DFT results

With r2SCAN+rVV10, we obtain for a neutral F vacancy (site 3 of 4) in Na4CuPdF8 [P-1] (28-atom cell) a M$_{tot}$ per cell of 3 Bohr magnetons and a largest atomic spin magnetic moment of 0.762 Bohr magnetons.

Calculations on monoclinic ordered Hg$_{0.25}$Zn$_{0.75}$S$_{0.5}$Se$_{0.5}$ [Cm] with DFT-PBE yield a Voigt–Reuss–Hill shear modulus of 24.72 GPa, a Young's modulus E in the Hill approximation of 64.90 GPa and a ν (Hill average) of 0.313.

With DFT-PBE, we obtain for hexagonal ordered Sn$_{0.25}$Si$_{0.75}$ [P-6m2] an a of 4.054 angstrom and a c-axis lattice parameter of 13.44 angstrom.

Calculations on the (11-20) face of trigonal SrMg$_2$N$_2$ (strontium magnesium nitride) [P-3m1] (3.6 Å film) with DFT-PBEsol yield an E$_{vac}$ − E$_{VBM}$ of 2.66 eV.